Calculated properties

formula; symmetry; functional; wavenumber of the most intense infrared band [cm-1]; IIR of the strongest band [km/mol]; sum of infrared (IR) band intensities [km/mol]; highest LO frequency of the IR-active modes [cm-1]; measured
spinel Li2NiGe3O8; -; r2SCAN+U and HSE06; 413; 3096; 8033; 729; -
La2CuS4; P21/c; r²SCAN; 212; 359; 2827; 336; -
LaSiBO5; P3121; r²SCAN; 883; 1966; 7137; 1132; -
Ca2Fe2O5; Pnma; r2SCAN+U and HSE06; 312; 1095; 7855; 747; -
Cu2FeSnS4; P-42m; r2SCAN+U and PBEsol+U; 329; 661; 1564; 344; -
Rb4YbI6; R-3c; r2SCAN+rVV10 and r2SCAN; 95; 133; 472; 119; -
Ca2GaRhO5; Cmc21; r²SCAN; 439; 1204; 5995; 700; -
Cr2(SO4)3; R-3; r2SCAN+U and HSE06; 1090; 5547; 17182; 1297; -
Ba2HfMoO6; I4/mmm; r2SCAN+U and HSE06; 194; 3731; 13131; 714; -
Ca2Al2SiO7; P21; r²SCAN; 818; 597; 7501; 1061; -
monoclinic Sr2MnMoO6; -; r2SCAN+U and HSE06; 560; 1524; 12301; 740; -
inverse perovskite LiBaH3; -; r²SCAN; 591; 10490; 10906; 992; -
TiNbSbO6; P-1; r²SCAN; 257; 2024; 16721; 896; -
melilite-type Y2Be2GeO7; -; r²SCAN; 913; 1233; 9075; 1023; -
SrNbF7; P2_1/m; r²SCAN; 512; 664; 2896; 686; -
Ba3Fe2PtO9; P63mc; PBEsol+U; 510; 3054; 15245; 693; -
MgMn5O8; I-4m2; r2SCAN+U and HSE06; 489; 4899; 9376; 728; -
CoZr6Cl15; Im-3m; r²SCAN; 184; 3814; 6564; 345; -
Ag2S3; Fdd2; r2SCAN+rVV10 and r2SCAN; 422; 149; 415; 446; -
Ba3In2MoO9; P-3m1; r²SCAN; 157; 3009; 16987; 754; -
Rh2S3; R-3c; r²SCAN; 389; 200; 477; 393; -
chalcopyrite MgSnAs2; I-42d; r2SCAN+rVV10 and r2SCAN; 288; 360; 961; 309; -
pyrite-type SiN2; -; r²SCAN; 634; 2328; 2852; 912; -
CaY2F8; Fmm2; r²SCAN; 378; 708; 3357; 540; -
FeON; I4/mmm; r2SCAN and PBEsol+U; 288; 1813; 3494; 563; -
CaNi4O8; R-3m; r2SCAN+U and HSE06; 537; 3158; 7400; 677; -
CuAu-ordered CuAlS2; -; r²SCAN; 420; 790; 1321; 503; -
KTlO; C2/m; r²SCAN; 222; 525; 1222; 446; -
hexagonal Ga2S3; P6_1; r²SCAN; 323; 406; 1607; 427; Ga2S3 (γ, F-43m): zone-centre LO phonon = 10.8 THz, or 360 cm⁻¹ (298 K, infrared reflectivity)
CdSiP2; I-42d; r²SCAN; 478; 722; 1592; 503; -
Zn2Al2S5; P2_1; r²SCAN; 434; 451; 3454; 511; -
AgInTeS; Cc; r2SCAN+rVV10 and r2SCAN; 300; 258; 906; 325; -